Simulation summary

We ran LAK on r²SCAN geometries on a Zn atom (bonded to 4 O; 3.60 Å from the defect) at an O vacancy (charge 0; the missing O was bonded to 1 Ga and 3 Zn; nearest metals Zn at 1.5 Å, Zn at 1.6 Å, Zn at 1.6 Å, Ga at 2.6 Å and Zn at 3.2 Å) in a-Ga-Zn-O (cation ratio Ga:Zn = 1:5) (remark: such values missed their lab check; a learned potential made the glass) and found that its ⁶⁷Zn quadrupole coupling constant (C_Q) is -15.7 MHz.

We ran LAK on r²SCAN geometries on a Zn atom (bonded to 5 O at 2.04 to 2.25 Å) in a-In-Zn-O (cation ratio In:Zn = 1:2) (no defects, quench #7) (remark: such values missed their lab check; a learned potential made the glass) and found that its ⁶⁷Zn quadrupole coupling constant (C_Q) is 13.5 MHz.